Calculated properties

formula & symmetry & case & experimental value & functional & remark & result \\
\hline
Sb2S3 & R-3c & - & Sb2S3 (Pnma): band gap 1.7 eV (0 K) & PBE0 & - & calculated E$_{gap}$ 2.28 eV \\
MnZrF6 & R-3 & - & - & PBEsol+U & - & total magnetic moment per atom 0.62 Bohr magnetons per atom \\
Ti$_2$ZrRuN$_4$ & P$\bar{6}$m2, hexagonal & at 9 GPa & - & r²SCAN+SOC & - & electronic density of states near the Fermi level (within about 0.2 eV) 0.688 states/eV per atom \\
CSe$_2$ & P4$_2$/mnm, tetragonal & at 4 GPa & - & r²SCAN & doubtful & hole eff. mass (directional harmonic avg.) 0.523 m_e \\
Ge$_2$Si$_7$C & Imm2, orthorhombic & - & - & MACE-MPA-0 (machine-learned potential) & - & arithmetic mean of the Voigt and Reuss shear moduli 43.76 GPa; Hill-averaged Young's modulus 112.2 GPa; Poisson's ratio from the Hill-averaged bulk and shear moduli 0.282; empirical-model Hv 6.608 GPa; polycrystalline longitudinal sound velocity 6.773 km/s; isotropic aggregate V$_S$ 3.732 km/s \\
MnTaO$_4$ & P2/c, monoclinic & - & - & PBEsol & - & volumetric mass density 7.718 g/cm3; average nearest-neighbor distance ⟨d$_{NN}$⟩ 1.938 angstrom; cell parameter a 4.612 angstrom; b lattice parameter 5.630 angstrom; c 4.971 angstrom; angle β between the conventional lattice vectors a and c 90.86 ° \\
FeCo$_4$Sn$_5$ & P4/mmm, tetragonal & constrained to the FeCo$_4$Ga$_5$ lattice & - & PBEsol & - & calculated E$_{gap}$ 0.00 eV \\
In$_4$AlN$_3$As$_2$ & Cm, monoclinic & - & - & HSE06 & doubtful: it includes the strain energy of another functional's geometry & heat of formation -0.12 eV atom⁻¹ \\
HfSnS4 & P-4m2 & - & - & r²SCAN & - & calculated lowest direct band-gap energy E$_{dir}$ 1.521 eV \\
ordered Hg$_{0.6}$Zn$_{0.4}$S$_{0.4}$Te$_{0.6}$ & Imm2, orthorhombic & - & - & r²SCAN & - & volume 28.5 A^3/atom \\
Cr6InP & Pm-3 & - & - & AM05 & doubtful: it includes the strain energy of another functional's geometry & heat of formation 0.02 eV atom⁻¹ \\
Au4NiCd & P4/mmm & - & - & PBEsol & - & electronic density of states near the Fermi level (within about 0.2 eV) 0.414 states/eV per atom \\
Ti$_2$FeN & R$\bar{3}$m, rhombohedral & - & - & HSE06 & - & lowest zone-center optical phonon frequency (negative if imaginary) 139.5 cm^-1 \\
hcp Ni & P63/mmc & +3% uniaxial strain along [0001], other dimensions held & unstrained Ni (phase not stated): band gap 0 eV (a metal, no gap) & PBEsol & - & calculated E$_{gap}$ 0.00 eV \\
rocksalt InN & Fm$\bar{3}$m, cubic & biaxially strained by -0.8% in the (001) plane & - & WC & - & lowest zone-center optical phonon frequency (negative if imaginary) 253.3 cm^-1 \\
V$_2$N & P4$_2$/mnm, tetragonal & - & - & PBEsol+DMFT & - & maximum long-time d-shell magnetic moment in the paramagnetic phase 0.240 μB; max. instantaneous d moment 1.829 μB; QP mass enhancement 1.348 \\
K$_2$LiScBr$_6$ & P4/mbm, tetragonal & - & - & r²SCAN & - & onset energy of strong light absorption (abs. coeff. 10/μm) 3.312 eV; reflectivity at 589 nm 10.93 %; RI at 589 nm 1.988; 589 nm extinction coefficient 0.000; RI at 193 nm 2.061; 193 nm extinction coefficient 0.388 \\
TiS$_2$ & R$\bar{3}$m, rhombohedral & at 3 GPa & - & rev-vdW-DF2 & - & electronic density of states near the Fermi level (within about 0.2 eV) 0.229 states/eV per atom; average Fermi velocity 3.633 10⁵ m/s \\
PbGe3Te4 & R3m & at 2 GPa & - & HSE06 & - & calculated E$_{gap}$ 0.78 eV \\
ordered Zr$_{1.5}$Ti$_{0.5}$NbGe$_2$ & Amm2, orthorhombic & sheared by +2.25% between the [001] and [010] axes & - & BEEF-vdW & - & electronic density of states near the Fermi level (within about 0.2 eV) 0.488 states/eV per atom \\
RbMgCuTe$_2$ & I$\bar{4}$m2, tetragonal & - & - & TM & doubtful & hole eff. mass (directional harmonic avg.) 0.529 m_e \\
Hf$_5$Os$_4$Co & P4/mmm, tetragonal & under biaxial strain of +3% in the (001) plane, other dimensions fixed & - & HSEsol & - & calculated E$_{gap}$ 0.00 eV \\
L10 FePd & P4/mmm & spins up-up-down & - & LDA (VWN) & - & calculated E$_{gap}$ 0.00 eV \\
ordered Mg$_{0.25}$Cd$_{0.5}$Zn$_{0.25}$Te & R3m, rhombohedral & R3m ordered phase, 10% dissimilar pairs & - & HSE06 & - & volumetric mass density 5.144 g/cm3; average nearest-neighbor distance ⟨d$_{NN}$⟩ 2.764 angstrom; cell parameter a 4.545 angstrom; c 89.32 angstrom \\